- Ag$_{2}$BiTeO$_{6}$ (#148): r²SCAN resistivity times mean free path along worst axis 63.2 ×10⁻¹⁶ Ω m², spin polarisation of current -12 %
- La3Ga2Al (P4/mmm): r²SCAN resistivity times mean free path along worst axis 35.7 ×10⁻¹⁶ Ω m²